{"formula": "Zn3Pt4YSr2", "sg": "P-4m2, no. 115", "xc": "r2SCAN", "absorption of a small sphere in water (400 to 700 nm) [μm²/μm³]": 23, "absorption of a small sphere in water (700 to 1350 nm) [μm²/μm³]": 6.0}
{"formula": "half-Heusler SnPtMn", "sg": "F-43m, no. 216", "xc": "r2SCAN", "colour CIELAB (L*)": 63, "colour CIELAB (a*)": -6, "colour CIELAB (b*)": -11, "colour CIELAB (C*)": 13}
{"formula": "AgRbCsSb", "sg": "Ama2, no. 40", "xc": "r2SCAN+rVV10", "electrons per atom (filled shells, Sb 5s)": 1.7, "band centre from the valence band top (filled shells, Sb 5s) [eV]": -7.99, "electrons per atom (filled shells, Sb 5p)": 4.5, "band centre from the valence band top (filled shells, Sb 5p) [eV]": -0.81}
{"formula": "NpLa3Rb3S8", "sg": "R-3m, no. 166", "xc": "HSE06", "calculated least direct gap [eV]": 3.04}
{"formula": "AlZr2Se", "sg": "Cmcm, no. 63", "xc": "r2SCAN", "interband ε2 (3 eV)": 10, "interband ε2 (5 eV)": 8.8}
{"formula": "CdHf", "sg": "P4/nmm, no. 129", "xc": "r2SCAN", "states at Fermi level with spin-orbit coupling [per eV per atom]": 0.51}
{"formula": "Tl4PoSe5", "sg": "I4/m, no. 87", "xc": "r2SCAN+rVV10", "reflectance (450 nm) [%]": 57, "reflectance (550 nm) [%]": 66, "reflectance (633 nm) [%]": 63, "reflectance (650 nm) [%]": 63}
{"formula": "Al8NiHf2", "sg": "P4/mmm, no. 123", "xc": "r2SCAN", "resistivity times mean free path along worst axis [×10⁻¹⁶ Ω m²]": 22.7}